First-principles data

Crystal & Case & Theory & Remark & E_seg relative to the middle of the film (negative means favorable) [eV per Nd] \\
\hline
free-standing slab model of the anatase (I41/amd) TiO₂ (101) surface containing 6 cation layers & 2×1 cell, bare, doped with 2 Nd for Ti and 1 O vacancy per 39 Å² cell, dopants in the second cation layer & LDA on r2SCAN+rVV10 geometries & the same calculation in r2SCAN+rVV10 missed its lab check; includes a move of the O vacancy to the surface & -0.229 \\
freestanding (100)-oriented ZrO₂ thin film 6 cation layers thick, cut from the ferroelectric orthorhombic Pca2_1 phase & polar axis c, 1×2 cell, bare, doped with 2 Nd for Zr and 1 O vacancy per 51 Å² cell, dopants in the outermost cation layer & PBEsol on r2SCAN+rVV10 geometries & the same calculation in r2SCAN+rVV10 missed its lab check; the doped film is only metastable; the doped film is only metastable with the dopants in the middle & -0.740 \\